Computed values

Task: estimate the rev-vdW-DF2 result for the reaction Rh(Me-amd)(CO)2* + O* → Rh(CO)2* + CH3NC(CH3)(O)NCH3* on Rh(111) precovered with 10.2 O per nm² (1.57 nm² cell, Me-amd: N,N'-dimethylacetamidinate) (remark: the barrier may be too high, as the path starts above the reactants' lowest state; DFT didn't follow the whole path).
Answer: transition-state Rh–N bond length for the bond being broken 3.25 angstrom, length of the forming C-O bond in the transition state 1.71 angstrom, TS imaginary mode frequency with a frozen slab (absolute value) 421 cm-1, q_ads(TS), net Bader charge -0.26 e and ΔE_ZPE‡ for the forward reaction -0.06 eV